DFT results

## H<sub>2</sub>F<sub>3</sub>⁻-induced splitting of the Si–N bond of the water-solvated silicon nitride cluster Si(NHSiH<sub>3</sub>)F<sub>2</sub>-NHSiH<sub>3</sub>, 1 M etchant, 3 more waters treated explicitly, associative channel
PBE0-D3(BJ)/SMD//B3LYP-D4 results
remark: this method missed its lab check
Gibbs energy of the third intermediate relative to the separated reactants (adduct, 25 °C): -17.4 kJ/mol
Gibbs energy of the fourth intermediate relative to the separated reactants (adduct, 25 °C): -68.2 kJ/mol
Gibbs energy of the product complex relative to the separated reactants (25 °C): -89.4 kJ/mol

## amorphous Ga-Zn oxide (Ga:Zn = 5:1), O atom (bonded to 2 Ga and 1 Zn; 2.62 Å from the defect) at interstitial H (charge +1; as a hydroxyl; nearest metals Ga at 2.3 Å, Ga at 2.4 Å, Ga at 2.6 Å, Zn at 2.6 Å and Ga at 3.1 Å)
r2SCAN results
remark: not checked against measurements; a learned potential made the glass; without the cell's charged background, about 0.2 eV higher per unit of positive charge; with the core hole its sign may differ
initial-state O 1s binding-energy shift (relative to its element's mean in the defect-free film): -0.08 eV
initial-state O 1s binding-energy shift (relative to the same atom without the defect): 0.08 eV

## diamond-cubic germanium in Fd-3m, cubic, Cr on a lattice site (Cr<sub>Ge</sub>), at the measured lattice, charge -1, spin 3/2, about C3v symmetry, nucleus: Ge with 4 Ge at 2.43 to 2.46 Å, 3.96 Å from the atom with the most spin, mean of 3 alike
HSE06 results
remark: may be spin-contaminated; sensitive to the k-mesh; rough, as it's sensitive to the k-mesh; the isotropic part lacks core polarization
principal ⁷³Ge hyperfine value (smallest in size): -2.35 MHz
principal ⁷³Ge hyperfine value (middle in size): -2.82 MHz
principal ⁷³Ge hyperfine value (largest in size): -2.82 MHz

## monoclinic HfO2 in P21/c, Sn on Hf's site next to Sr on Hf's site, charge -1, spin 1/2, about C1 symmetry, nucleus: Hf with 7 O at 2.03 to 2.29 Å, 2.14 Å from the atom with the most spin
HSE06 results
remark: this charge is never the stable one
net spin on the atom (in its Voronoi cell): 0.000 electrons
net d spin on the atom (in its PAW sphere): -0.001 electrons

## 2H-aluminium nitride, C replacing N paired with Li replacing Al (C<sub>N</sub>–Li<sub>Al</sub>), charge -2, spin 1/2, about C3v symmetry, nucleus: Al with 1 C at 1.89 Å and 3 N at 1.89 to 1.94 Å, 1.89 Å from the atom with the most spin, mean of 3 alike
HSE06 results
remark: the isotropic part lacks core polarization
isotropic ²⁷Al hyperfine coupling a: -33.4 MHz
axial ²⁷Al hyperfine coupling b (A∥ = a + 2b): 1.80 MHz

## amorphous InGaZnO4 with 6.9 OH per nm², band of the Si-N stretch of N bonded to two C and Si (mixed with the symmetric N-C stretch of CH3 bonded to N; one mode per cell) at the reacting site before the step O-H* + O-SiMe2(NMe2)* → (O)2SiMe2* + HNMe2 (earlier: SiMe2(NMe2)2 binds at O-H and loses NMe2 as HNMe2), 1.2 nm² cell
PBEsol results
remark: not checked against measurements; one small patch, and a learned potential made the glass; rough, from few k-points
infrared intensity (per cell, summed over both in-plane directions): 130 km/mol

## Si(100)-(2×1):H with one H per dimer atom, etch step H2O2(g) → H2O (near the surface, with no covalent bond to it) + O (on the site's neighbour Si and a further Si), with the surface's Si-Si parted (the first reaction of H2O2 near the C-Si back bond of (*Si)2(*SiH)CH; C in place of the reacting Si atom), 1.18 nm² surface cell
r²SCAN+rVV10 results
remark: this method missed its lab check on barriers; another bond may react more easily
activation barrier (from the adsorbed state): 0.53 eV
transition-state energy (relative to the separated reactants): 0.13 eV
reverse barrier: 5.77 eV
overall barrier (largest rise from any state to a later one): 0.53 eV

## yttrium aluminum garnet (Y<sub>3</sub>Al<sub>5</sub>O<sub>12</sub>), Nb replacing Y (Nb<sub>Y</sub>)
DD-RSH-CAM results
remark: less sure for a partly filled d or f shell; the carriers may be the host's own; a charge may not be stable; the host's gap may be too wide
transition level above valence band (0/-1): 7.25 eV
transition level below conduction band (0/-1): 0.83 eV

## β-Si<sub>3</sub>N<sub>4</sub>(0001) passivated by 6.0 NH<sub>2</sub> and 6.0 NH per nm², etch step (*N)2(*NH)Si(NH2) + HCl(g) + H2O(g) → (*N)2(*NH)SiCl + H2O(g) + NH3(g) (HCl replacing NH2, with H2O as the proton's relay), 1.50 nm² surface cell
transition-state theory on rev-vdW-DF2//r²SCAN+rVV10 results
remark: r2SCAN+rVV10 missed its lab check on barriers; a higher saddle may lie on the way; the saddle covers only a later part of the step
log10 of the rate constant of crossing the barrier in s⁻¹ (from the adsorbed state, 25 °C): -19.3
log10 of the rate constant of crossing the barrier in s⁻¹ (from the adsorbed state, 250 °C): -5.1
log10 of the rate constant of crossing the barrier in s⁻¹ (from the adsorbed state, 600 °C): 2.6

## vapor-phase conversion of WH<sub>2</sub>F<sub>4</sub> and AlH<sub>3</sub> into WH<sub>3</sub>F<sub>3</sub> and AlH<sub>2</sub>F by exchange of ligands
PW6B95-D3(BJ)//ωB97X-D3(BJ) results
remark: not checked against measurements
reaction enthalpy at 298 K: -99.6 kJ/mol

## sphalerite zinc monoselenide, Sc replacing Zn (Sc<sub>Zn</sub>)
r2SCAN results
unpaired electrons (charge +1): 0.0
unpaired electrons (charge 0): 1

## amorphous oxide of Ga and Zn in the atomic ratio 1:2, O atom (bonded to 1 Ga and 2 Zn; 2.92 Å from the defect) at interstitial H (charge -1; as H on metal; nearest metals Zn at 1.7 Å, Ga at 1.8 Å, Ga at 2.7 Å, Zn at 2.8 Å and Zn at 3.0 Å)
r2SCAN results
remark: not checked against measurements; a learned potential made the glass; usually not the lowest form at this charge; includes a lasting rearrangement of the glass; without the cell's charged background, about 0.2 eV higher per unit of positive charge; with the core hole its sign may differ
initial-state O 1s binding-energy shift (relative to its element's mean in the defect-free film): -0.11 eV
initial-state O 1s binding-energy shift (relative to the same atom without the defect): -0.04 eV

## bare Nb(110), ordered monolayer of the carboxylic acid C13H26O2 (R-COOH → RCOO* + ½ H2, R = dodecyl)
BEEF-vdW on rev-vdW-DF2 geometries results
remark: this kind of calculation missed its lab check; at one density or more, a carboxylate has bent over, and binds through its carbon too
packing density with the lowest energy per molecule (out of 3.72, 4.34 and 5.21): 3.72 molecules/nm²

## free-standing θ-Al<sub>2</sub>O<sub>3</sub>(-201) slab (C2/m) with 6 cation layers, indices based on a 11.8 × 2.9 × 5.6 Å unit cell, 2×1 supercell, coverage of 2 H<sub>2</sub>O per 41 Å² on each side
r²SCAN+rVV10 results
remark: not checked against measurements; sensitive to the arrangement of H
magnitude of the difference between its faces' vacuum levels: 0.01 eV
change in ionisation energy from the bare film (from the bulk band edge, mean of both faces): -0.22 eV

## surface reaction Si<sub>2</sub>H<sub>6</sub>(ad) → SiH<sub>3</sub>SiH<sub>2</sub>(ad) + H(ad) on the Si termination of C54-TiSi<sub>2</sub>(111) in the presence of 15.4 preadsorbed F atoms per nm², surface cell area 1.36 nm²
r²SCAN+rVV10//rev-vdW-DF2 results
remark: the same calculation in rev-vdW-DF2 missed its lab check on clean surfaces' barriers; the layer has a lower arrangement that the search missed; the surface itself rearranges; counts from the reactant's rearranged layer; the top may be too high, as its layer is in a higher form than the reactant's; may include a further rebuilding of the surface
energy of the transition state relative to the gas-phase reactant: 1.18 eV

## tantalum(III) nitride in P-62m, hexagonal, interstitial P atom (P<sub>i</sub>), P kicks out one N and occupies its site, P2 partial pressure of 1 bar, neglecting compound formation
RPBE on rescaled r²SCAN geometries results
remark: not checked against measurements; the small cell strains the interstitial, raising its energy
log10 of the solubility in P atoms per host atom (100 °C): -57.3
log10 of the solubility in P atoms per host atom (400 °C): -33.9
log10 of the solubility in P atoms per host atom (800 °C): -23.0

## cyclo[C(CH<sub>2</sub>)CCCHCH(O)]_ad + O_ad → cyclo[C(CH)CCCHCH(O)]_ad + OH_ad on the (100) surface of Ir
optB88-vdW//rev-vdW-DF2 results
remark: the same calculation in rev-vdW-DF2 missed its lab check
activation barrier from the separately adsorbed reactants: 1.30 eV

## V_Si near the interface of a pseudomorphic Si<sub>0.5</sub>Ge<sub>0.5</sub> epilayer on Si(001), 7.5 Å deep on the Si side of interface 1, 4 Si bonds at the site
HSE06 results
remark: one site in one model; one charge is only metastable; this method missed its lab check
vertical level above valence band of Si0.5Ge0.5 (charge +2 to +1): -0.30 eV
relaxation energy after the vertical transition (charge +2 to +1): 0.11 eV
mass-weighted displacement ΔQ between the charge states (+2/+1): 4.0 amu^½ Å

## zinc-blende GaAs in F-43m, As on Ga's site next to Te on As's site, charge 0, spin 1/2, about C3v symmetry, nucleus: As with 3 Ga at 2.44 to 2.45 Å and 1 As at 2.51 Å, 2.51 Å from the atom with the most spin, mean of 3 alike
DD-PBE0 on HSE06 geometries results
quadrupole coupling eQVzz/h of ⁷⁵As: 55.3 MHz
net spin on the atom (in its Voronoi cell): 0.095 electrons

## amorphous indium gallium zinc oxide with an atomic ratio of In:Ga:Zn = 2:1:1, H atom (neighbours Zn at 1.66 Å (which has 4 O), In at 1.98 Å (5 O); nearest O at 2.42 and 2.48 Å) at an O vacancy holding one H (charge -1; as H on metal; the missing O was bonded to 1 In, 1 Ga and 1 Zn; nearest metals Ga at 1.5 Å, In at 1.8 Å, Zn at 2.1 Å, In at 3.6 Å and In at 3.6 Å)
HSE06 on r²SCAN geometries results
remark: such values missed their lab check, which had only other elements; a learned potential made the glass; it may ionize in a larger cell; metals trap two of the electrons, and in HSE06 such forms are almost never as stable as charge +1
quadrupole coupling C_Q of ²H: 0.046 MHz
field-gradient asymmetry η: 0.47

## (Mg, Si)-codoped w-Al<sub>0.67</sub>Sc<sub>0.33</sub>N with Mg on 8.33% and Si on 8.33% of cation sites, zero stress, one Al<sub>24</sub>Sc<sub>16</sub>Si<sub>4</sub>Mg<sub>4</sub>N<sub>48</sub> SQS supercell, coherent switching path through the planar layered-hexagonal structure
LDA results
remark: the same calculation in r2SCAN+rVV10 missed its lab check; real films switch at far lower fields
intrinsic coercive field from the path's steepest slope (forward): 7.5 MV/cm
intrinsic coercive field from the path's steepest slope (backward): 8.3 MV/cm

## beta-gallium sesquioxide, Li replacing Ga paired with Zr replacing Ga (Li<sub>Ga</sub>–Zr<sub>Ga</sub>), charge +1, spin 1, on the Ga site with 4 O at a mean 1.84 Å and the Ga site with 6 O at a mean 2.00 Å, about C1 symmetry, nucleus: Zr with 6 O at 2.03 to 2.17 Å, part of the defect, 4.85 Å from the atom with the most spin
DD-PBE0 on HSE06 geometries results
remark: the sign means little, as η is near 1
quadrupole coupling eQVzz/h of ⁹¹Zr: -35.9 MHz

## adsorbate-free Rh(111), band of the antisymmetric deformation of CH3 bonded to N (the lower in wavenumber of 2 such; 2 modes per cell) at the reacting site after the step SiMe3(NMe2) → SiMe3* + NMe2*, cell area 1.0 nm²
r²SCAN+rVV10 results
remark: not checked against measurements; the product may have lower forms
infrared intensity (per cell, field normal to the surface): 0.6 km/mol

## an O vacancy near the interface of orthorhombic Hf0.5Zr0.5O2(100) on amorphous Al2O3, 2.3 Å into the amorphous Al2O3 from interface 1, total charge +1, reaction: H in the O vacancy → the vacancy + H on a nearby anion
HSE06 + transition-state theory with a kT/h prefactor results
remark: one path at one site in one model; the products have a lower arrangement; not checked against measurements
log10 of the zero-point-corrected reverse rate per second (at 125 °C): 2.7
log10 of the zero-point-corrected reverse rate per second (at 400 °C): 7.1

## Si–Ge oxidation by HO<sub>2</sub>⁻(aq) in SiGe modeled as the Si(GeH<sub>3</sub>)(OH)<sub>2</sub>-GeH<sub>3</sub> cluster, with 2 extra water molecules treated explicitly, 1 mol L⁻¹ etchant, oxidation via a multistep mechanism
ωB97M-V/SMD//B3LYP-D4 results
remark: this method missed its lab check; no saddle was found, so a constrained structure stands in for it
electronic energy of the first transition state relative to the separated reactants (Si-O forms): -40.4 kJ/mol

## adsorbate-free Mo(110), C atom (bonded to H and 2 C, and to Mo of the surface; one of 2 alike) of intact adsorbed CoCp2, surface coverage 0.89 nm⁻²
r²SCAN on r²SCAN+rVV10 geometries results
remark: partly dissociated, with a bond stretched by over 18%
Bader charge of C (ground state): -0.27 e
Bader charge of C (with the core hole, counting its charge): -1.15 e
adsorbate's gain of Bader electrons with the core hole (which overstates the charge transfer): 0.87
range of the initial-state C 1s shifts over the like atoms (highest less lowest): 0.10 eV

## TiN in Fm-3m, free-standing 1.06 nm thick (100) film, 5 atomic layers, with 5.6 N atoms/nm² adsorbed in an ordered layer on the top face
r2SCAN results
remark: the adsorbed layer is unstable against desorbing as molecules
relaxed interlayer spacing (layers 1 and 2 from the top): 2.113 Å
relaxed interlayer spacing (layers 2 and 3 from the top): 2.125 Å
relaxed interlayer spacing (layers 3 and 4 from the top): 2.113 Å

## H<sub>3</sub>PO<sub>4</sub>-promoted Si–N hydrolysis of the silicon nitride model cluster Si(NH<sub>2</sub>)<sub>3</sub>-N(SiH<sub>3</sub>)<sub>2</sub> in water, 1 M etchant, 3 more waters treated explicitly, associative channel
ωB97M-V/C-PCM//B3LYP-D4 results
remark: this method missed its lab check; the change with temperature is unreliable; probably overstates the barrier, as another protonated group would leave first; another of the molecules may react from a side branch more easily; ωB97M-V's Si-N barriers are far below those from measured etch rates
log10 of the Eyring rate per bond in s⁻¹ (80 °C, 1 mol/L of etchant): 1.0
log10 of the Eyring rate per bond in s⁻¹ (160 °C, 1 mol/L of etchant): 3.2

## alpha-quartz SiO2 in P3221, P on Si's site next to Zr on Si's site, charge 0, spin 1/2, about C1 symmetry, nucleus: O with 1 Si at 1.63 Å and 1 P at 1.64 Å, 1.64 Å from the atom with the most spin
DD-PBE0 on HSE06 geometries results
remark: this charge is never the stable one
isotropic ¹⁷O hyperfine coupling a: -168 MHz
axial ¹⁷O hyperfine coupling b (A∥ = a + 2b): -22.3 MHz
quadrupole coupling eQVzz/h of ¹⁷O: -6.52 MHz
net spin on the atom (in its Voronoi cell): 0.142 electrons

## an extra Ag atom in amorphous In2O3, charge +1, mean over cells
r²SCAN+rVV10 on r²SCAN geometries results
remark: not checked against measurements; a learned potential made the glass; a lower path may be missing
barrier to migrate 10 Å from its lowest site: 1.76 eV

## N-vacancy defect near the interface of an amorphous Al<sub>2</sub>O<sub>3</sub> film on amorphous Si<sub>3</sub>N<sub>4</sub>, distance to interface 2 = 1.8 Å, in a-Si<sub>3</sub>N<sub>4</sub>, Si coordination number 3
HSE06 results
remark: one site in one model; a metastable level; the glass itself may hold the carrier; this method missed its lab check; includes rebonding
vertical level above valence band of amorphous Si3N4 (charge +2 to +1): 2.90 eV
relaxation energy after the vertical transition (charge +2 to +1): 2.41 eV
mass-weighted displacement ΔQ between the charge states (+2/+1): 5.2 amu^½ Å

## (Si2O)≡As in place of (Si2O)≡Si• near the Al<sub>2</sub>O<sub>3</sub>/Si(001) interface, 0.6 Å into the silicon from its lower (001) interface with Al<sub>2</sub>O<sub>3</sub> (interface 2)
HSE06 results
remark: one site in one model; not checked against measurements
passivation reaction energy (negative if exothermic) exchanging atoms with grey As and Si (Fermi level at mid-gap of Si): -0.89 eV